First-principles data

orthorhombic RhPt₂Zn (space group Cmmm), neutral Zn-on-Pt antisite defect, 32-atom cell by DFT-r2SCAN -> average nearest-neighbor outward relaxation at the defect site -0.015 Å, greatest distance moved by any host atom 0.111 Å
cubic Sr₂AgBi (space group Fm3̄m), neutral Sr vacancy, 32-atom cell by DFT-r2SCAN -> average nearest-neighbor outward relaxation at the defect site 0.099 Å, greatest distance moved by any host atom 0.198 Å
RbLiCl2 (space group Cmcm), neutral Rb vacancy, 48-atom cell by DFT-r2SCAN -> average nearest-neighbor outward relaxation at the defect site 0.047 Å, greatest distance moved by any host atom 0.267 Å
tetragonal Sr₂PtZn₃Ge₄ (space group P4̄m2), neutral Ge-on-Zn antisite defect (5-fold site), 30-atom cell by DFT-r2SCAN -> average nearest-neighbor outward relaxation at the defect site 0.061 Å, greatest distance moved by any host atom 0.176 Å
triclinic Ba₈SrPt₄ (space group P1̄), neutral Ba vacancy (site 1 of 4), 26-atom cell by DFT-r2SCAN -> average nearest-neighbor outward relaxation at the defect site 0.149 Å, greatest distance moved by any host atom 0.233 Å
Al4Ta2C5 (space group C2/m), neutral C vacancy (next to 4 Al), 33-atom cell by DFT-r2SCAN -> average nearest-neighbor outward relaxation at the defect site -0.010 Å, greatest distance moved by any host atom 0.454 Å
tetragonal TiNi₉Si₂ (space group P4/mmm), neutral Ti vacancy, 48-atom cell by DFT-r2SCAN -> average nearest-neighbor outward relaxation at the defect site -0.039 Å, greatest distance moved by any host atom 0.078 Å
cubic YAu₅ (space group F4̄3m), neutral Y vacancy, 24-atom cell by DFT-r2SCAN -> average nearest-neighbor outward relaxation at the defect site -0.008 Å, greatest distance moved by any host atom 0.488 Å
tetragonal Y₅RhAu₄ (space group P4/mmm), neutral Y vacancy (site 2 of 3), 40-atom cell by DFT-r2SCAN -> average nearest-neighbor outward relaxation at the defect site 0.201 Å, greatest distance moved by any host atom 0.410 Å
La2Ir3PtSn4 (space group P-4m2), neutral Ir vacancy (5-fold site), 30-atom cell by DFT-r2SCAN -> average nearest-neighbor outward relaxation at the defect site -0.113 Å, greatest distance moved by any host atom 0.346 Å
tetragonal LaAgGa₆ (space group P4/mmm), neutral Ag vacancy, 32-atom cell by DFT-r2SCAN -> average nearest-neighbor outward relaxation at the defect site -0.212 Å, greatest distance moved by any host atom 0.215 Å
Ca2CoSn8 (space group P4/mmm), neutral Sn-on-Ca antisite, 33-atom cell by DFT-r2SCAN -> average nearest-neighbor outward relaxation at the defect site 0.012 Å, greatest distance moved by any host atom 0.228 Å
orthorhombic Rh₂Sb (space group Pnma), neutral Rh vacancy (site 2 of 2), 24-atom cell by DFT-r2SCAN -> average nearest-neighbor outward relaxation at the defect site -0.034 Å, greatest distance moved by any host atom 0.118 Å
B4P2AsSb (space group P-4m2), neutral P vacancy, 32-atom cell by DFT-r2SCAN (remark: doubtful: the cell, or its vacuum, may be too small for this result) -> average nearest-neighbor outward relaxation at the defect site 0.895 Å, greatest distance moved by any host atom 0.923 Å
tetragonal SrMg₆Ga₂ (space group P4/mmm), neutral Sr vacancy, 36-atom cell by DFT-r2SCAN -> average nearest-neighbor outward relaxation at the defect site -0.028 Å, greatest distance moved by any host atom 0.085 Å
Ti2Mo2S7Te (space group P3m1), neutral Te-on-S antisite (site 6 of 7), 36-atom cell by r2SCAN+D3(BJ) -> average nearest-neighbor outward relaxation at the defect site 0.124 Å, greatest distance moved by any host atom 0.150 Å
Sc4In3AlN8 (space group R3m), neutral In vacancy (site 1 of 3), 48-atom cell by DFT-r2SCAN -> average nearest-neighbor outward relaxation at the defect site 0.138 Å, greatest distance moved by any host atom 0.168 Å
hexagonal Eu₂Ag₂PAs (space group P6̄m2), neutral P-on-As antisite defect, 24-atom cell by DFT-PBEsol -> average nearest-neighbor outward relaxation at the defect site -0.069 Å, greatest distance moved by any host atom 0.069 Å
cubic Mn₂Rh₆B (space group Fm3̄m), neutral B vacancy, 36-atom cell by DFT-r2SCAN -> average nearest-neighbor outward relaxation at the defect site -0.109 Å, greatest distance moved by any host atom 0.109 Å
monoclinic In₃AlSb₄ (space group C2), neutral Al-on-Sb antisite defect (next to 2 Al and 2 In), 48-atom cell by DFT-r2SCAN -> average nearest-neighbor outward relaxation at the defect site -0.142 Å, greatest distance moved by any host atom 0.230 Å
tetragonal CaPt₂AlGe (space group P4/nmm), neutral Ca-on-Al antisite defect, 30-atom cell by DFT-r2SCAN -> average nearest-neighbor outward relaxation at the defect site 0.183 Å, greatest distance moved by any host atom 0.191 Å
monoclinic LiMgCl₂Br (space group P2₁/m), neutral Li vacancy, 30-atom cell by DFT-r2SCAN -> average nearest-neighbor outward relaxation at the defect site 0.060 Å, greatest distance moved by any host atom 0.253 Å
MgFe2 (space group Fd-3m), neutral Mg vacancy, 24-atom cell by DFT-r2SCAN -> average nearest-neighbor outward relaxation at the defect site -0.001 Å, greatest distance moved by any host atom 0.043 Å
trigonal Pd₆Ge₂S (space group P31m), neutral Pd vacancy (4-fold site), 27-atom cell by DFT-r2SCAN -> average nearest-neighbor outward relaxation at the defect site -0.044 Å, greatest distance moved by any host atom 0.188 Å
monoclinic TiSn₃S₄Te₄ (space group Cm), neutral S-on-Sn antisite defect (next to 3 S and 3 Te), 24-atom cell by DFT-r2SCAN (remark: doubtful: the cell, or its vacuum, may be too small for this result) -> average nearest-neighbor outward relaxation at the defect site 0.159 Å, greatest distance moved by any host atom 0.568 Å
Pb2Sn3HgTe6 (space group P-1), neutral Sn vacancy (site 1 of 2), 36-atom cell by DFT-r2SCAN -> average nearest-neighbor outward relaxation at the defect site 0.200 Å, greatest distance moved by any host atom 0.446 Å
TiBr2I (space group Ama2), neutral Ti vacancy, 32-atom cell by rVV10 -> average nearest-neighbor outward relaxation at the defect site -0.080 Å, greatest distance moved by any host atom 0.366 Å
MgPd7Te2 (space group I4/mmm), neutral Te vacancy, 30-atom cell by DFT-r2SCAN -> average nearest-neighbor outward relaxation at the defect site -0.023 Å, greatest distance moved by any host atom 0.221 Å
ZrPtGa (space group P63/mmc), neutral Ga vacancy, 36-atom cell by DFT-r2SCAN -> average nearest-neighbor outward relaxation at the defect site 0.092 Å, greatest distance moved by any host atom 0.214 Å
monoclinic Ca₂CrNbO₆ (space group P2₁/c), neutral Nb-on-Ca antisite defect, 40-atom cell by DFT-HSE06 (remark: not the ground state) -> average nearest-neighbor outward relaxation at the defect site -0.099 Å, greatest distance moved by any host atom 0.281 Å
Fe4CoPdNi2 (space group Pm), neutral Fe-on-Co antisite (site 2 of 2), 48-atom cell by DFT-PBEsol -> average nearest-neighbor outward relaxation at the defect site 0.004 Å, greatest distance moved by any host atom 0.026 Å
rhombohedral Nb₄W₂RuCu (space group R3̄m), neutral W vacancy, 32-atom cell by DFT-r2SCAN -> average nearest-neighbor outward relaxation at the defect site -0.088 Å, greatest distance moved by any host atom 0.104 Å